{"compound": "Hf5Mo", "space_group": "No. 65", "method": "DFT-PBEsol", "V/N [Å^3/atom]": 20.4}
{"compound": "TaNb3Se8", "space_group": "R3m", "method": "r2SCAN+D3(BJ)", "density of electronic states g(E) within roughly 0.4 eV on either side of the Fermi level [states/eV per atom]": 0.637, "maximum zone-centre vibrational frequency of the computational cell [cm⁻¹]": 277.3}
{"compound": "PdPt3Zn4", "space_group": "No. 123", "system": "on the lattice of PdAu3Zn4", "method": "N12", "density of electronic states g(E) within roughly 0.2 eV on either side of the Fermi level [states/eV per atom]": 0.462}
{"compound": "TiRuWN3", "space_group": "P-6", "method": "MACE-MPA-0 (machine-learned potential)", "lowest Γ-point phonon frequency excluding acoustic modes (imaginary reported as negative) [cm⁻¹]": 80.98}